gas-phase dissociative ionization e⁻ + Al(nPr)Cl2 → AlCl2 + nPr⁺ (rearranged) + 2 e⁻
functional: r²SCAN-D4//ωB97X-D3(BJ)
remark: not checked against measurements
thermochemical onset at 0 K: 10.32 eV

the gas-phase ion-pair formation e⁻ + GaMe(hfac) → GaMe⁺ + hfac⁻ + e⁻, hfac: hexafluoroacetylacetonato
functional: PBE0-D3(BJ)//ωB97X-D3(BJ)
remark: not checked against measurements
thermochemical onset at 0 K: 7.13 eV

the gas-phase dissociative electron attachment e⁻ + tfac → CH3C(O)CHCCF3⁻ + O, parent molecule: the neutral radical of the trifluoroacetylacetonato ligand
functional: B2GP-PLYP-D3(BJ)//ωB97X-D3(BJ)
remark: not checked against measurements
thermochemical onset at 0 K: 2.67 eV

production of NH2⁻ plus Zn(NH2) by dissociative attachment of a free electron to vapor-phase Zn(NH2)2
functional: ωB97M-V//ωB97X-D3(BJ)
remark: not checked against measurements
thermochemical onset at 0 K: 2.98 eV

the gas-phase dissociative ionization e⁻ + Mo(C4H6)(CO)4 → Mo(CO)4 + 1,3-C4H6⁺ + 2 e⁻, ligand: butadiene
functional: PBE0-D3(BJ)//ωB97X-D3(BJ)
remark: not checked against measurements
thermochemical onset at 0 K: 10.76 eV

dissociative electron attachment to gas-phase SiHF2I yielding H⁻ and SiF2I
functional: B2GP-PLYP-D3(BJ)//ωB97X-D3(BJ)
remark: not checked against measurements
thermochemical onset at 0 K: 3.36 eV

gas-phase ion-pair formation e⁻ + SiH2Me2 → SiHMe2⁺ + H⁻ + e⁻
functional: ωB97M-V//ωB97X-D3(BJ)
remark: not checked against measurements
thermochemical onset at 0 K: 9.81 eV

the gas-phase dissociative electron attachment e⁻ + GeHF2Cl → GeHF2 + Cl⁻
functional: CCSD(T)//ωB97X-D3(BJ)
remark: not checked against measurements
thermochemical onset at 0 K: 0.65 eV

the gas-phase dissociative electron attachment e⁻ + IrBr → Ir⁻ + Br
functional: ωB97M-V//ωB97X-D3(BJ)
remark: not checked against measurements
thermochemical onset at 0 K: 1.65 eV

gas-phase dissociative electron attachment e⁻ + SnCl2(OMe2) → SnCl2⁻ + Me2O
functional: B2GP-PLYP-D3(BJ)//ωB97X-D3(BJ)
remark: not checked against measurements
thermochemical onset at 0 K: -0.78 eV

gas-phase EI fragmentation pathway WFCl4 + e⁻ → WFCl3 + Cl⁺ + 2e⁻
functional: ωB97M-V//ωB97X-D3(BJ)
remark: not checked against measurements
thermochemical onset at 0 K: 15.94 eV

gas-phase ion-pair process e⁻ + RuF(NH2) → RuF⁺ + NH2⁻ + e⁻
functional: ωB97M-V//ωB97X-D3(BJ)
remark: not checked against measurements
thermochemical onset at 0 K: 10.84 eV

gas-phase dissociative ionization e⁻ + Ir(hfac)(C2H4) → Ir(C2H4)⁺ + hfac + 2 e⁻, hfac: hexafluoroacetylacetonato
functional: ωB97M-V//ωB97X-D3(BJ)
remark: not checked against measurements
thermochemical onset at 0 K: 11.36 eV

the gas-phase dissociative electron attachment e⁻ + InMe2(NEtMe) → InMe(NEtMe) + CH3⁻
functional: ωB97M-V//ωB97X-D3(BJ)
remark: not checked against measurements
thermochemical onset at 0 K: 2.70 eV

gas-phase dissociative ionization e⁻ + InMe2(CH2tBu) → InMe2⁺ + CH2tBu + 2 e⁻
functional: PBE0-D3(BJ)//ωB97X-D3(BJ)
remark: not checked against measurements
thermochemical onset at 0 K: 8.29 eV

gas-phase EI fragmentation pathway ZnFBr + e⁻ → ZnF + Br⁺ + 2e⁻
functional: r²SCAN-D4//ωB97X-D3(BJ)
remark: not checked against measurements
thermochemical onset at 0 K: 15.66 eV